Simulation summary

## a-InGaZnO$_4$, Zn atom (neighbours O at 1.91, 1.91 and 2.06 Å; nearest metal Ga at 3.05 Å; 2.19 Å from the defect) at an O vacancy (charge +2; the missing O was bonded to 1 In and 3 Zn; nearest metals Zn at 2.2 Å, In at 2.2 Å, Zn at 2.4 Å, Zn at 2.5 Å and Zn at 3.3 Å)
r2SCAN ΔSCF results
remark: not checked against measurements; a learned potential made the glass; without the cell's charged background, about 0.2 eV higher per unit of positive charge
Zn 2p XPS binding energy shift vs. the mean over Zn atoms in the defect-free film: 1.21 eV